LDA+SOC gives CoSnO3 [R-3] a net moment of 0.60 μB/atom. r2SCAN predicts that cubic MgScCuZn intermetallic [#216] has a lattice constant a of 6.444 Å, a density of 4.919 g/cm³ and a mean distance to the nearest neighbour of 2.790 Å. r2SCAN predicts that W2FePt9 [P4/mmm] has a volume of 15.1 Å³/atom. DD-RSH-CAM predicts that orthorhombic Cs4Au2SbP [#38] has a calculated band gap of 1.85 eV. r2SCAN+D3(BJ) gives monoclinic C22H14N2 [#14] (at 6 GPa) a lowest optical phonon at the zone centre (negative if imaginary) of 64.05 cm⁻¹. PET-MAD-S 1.6 (machine-learned potential) predicts that In4N2PAs [Amm2] has an energy relative to the Pmm2 order of -6.711 meV/atom. r2SCAN predicts that tetragonal uranium palladium antimonide (UPdSb2) [#129] ((001)-plane biaxial strain: +2%) has a density of states within about 0.4 eV of the Fermi level of 0.672 states/eV per atom and a largest spin moment on one atom of 2.322 μB. PBEsol gives Zr4PbSiN2 [P2/m] a mean distance from the Zr site to its 3 nearest neighbours of 2.262 Å. PBEsol gives VAu [R-3m] an energy of formation of 0.16 eV/atom. PBEsol predicts that monoclinic Pd3Co2In2 intermetallic [#12] ((100)-plane biaxial strain: -1.5%) has a spin polarisation near the Fermi level of -49.63 %, a largest spin moment on one atom of 1.501 μB, an energy relative to the unstrained cell of 2.991 meV/atom and a mean in-plane stress, positive in tension of -2.294 GPa. HSE06+D3(BJ) gives rhombohedral magnesium scandium sulfide (MgSc2S4) [#166] (+3.6% shear deformation between [11-20] and [1-100]) a mean electron mass of 1.51 m_e. r2SCAN predicts that tetragonal CdPt5Pd2 intermetallic [#139] has a calculated band gap of 0.00 eV. r2SCANh gives monoclinic Cd2Sn2AsSb3 [#5] (-2.25% biaxial strain parallel to (100), zero out-of-plane strain) a calculated smallest direct gap of 0.470 eV. PET-MAD-S 1.6 (machine-learned potential) predicts that tetragonal barium chromium oxide (BaCrO4) [#88] (-0.5% [100] uniaxial strain) has an energy relative to the unstrained cell of 0.048 meV/atom and a uniaxial stress, positive in tension of -0.189 GPa. LDA predicts that rhombohedral cesium chromium telluride (CsCrTe2) [#160] (at 1.5 GPa) has a largest spin moment on one atom of 2.768 μB, a magnetocrystalline anisotropy (positive for an easy axis) of 0.065 meV/atom, a magnetocrystalline anisotropy per volume (positive for an easy axis) of 0.362 MJ/m³ and an orbital moment of the most magnetic element of 0.051 μB. r2SCAN predicts that rhombohedral yttrium scandium gallium oxide (Y2ScGaO6) [#148] has a median energy of the optical transitions of 8.985 eV. r2SCAN+SOC predicts that monoclinic In2Zr2Se3S3 [#6] has a volume of 24.6 Å³/atom. r2SCAN+D3(BJ) gives trigonal Hf2Pt2S3Se5 [#156] (ε = +2% along [1-100], all other strain components zero) an energy relative to the unstrained cell of 4.024 meV/atom and a uniaxial stress, positive in tension of 2.944 GPa. r2SCAN+SOC predicts that rhombohedral barium strontium copper arsenide (Ba2SrCu3As3) [#155] (R32 site ordering, fraction of unlike pairs = 67%) has a volume of 24.2 Å³/atom. r2SCAN+D3(BJ) predicts that monoclinic C12H6N2O2S [#14] (at 2 GPa) has a hole mass (harmonic mean over directions) of 2.037 m_e. v2-sregTM gives monoclinic B5N3As2 [#8] ((001)-plane biaxial strain: -2%) a calculated band gap of 0.00 eV. optPBE-vdW gives tetragonal cerium platinum rhodium boride (Ce2PtRh5B2) [#139] (remark: doubtful: it includes the strain energy of another functional's geometry) an energy of formation of -0.72 eV/atom. MACE-MPA-0 (machine-learned potential) predicts that V2Ni12Si7 [P-3] has a shear modulus (Hill average) of 43.45 GPa, a Young's modulus (Hill average) of 119.5 GPa, an elastic constant C11 of 270.6 GPa, an elastic constant C12 of 106.6 GPa, an elastic constant C13 of 170.7 GPa and an elastic constant C33 of 159.4 GPa. r2SCAN gives rhombohedral AgCu2Bi4 intermetallic [#166] a volume of 24.6 Å³/atom.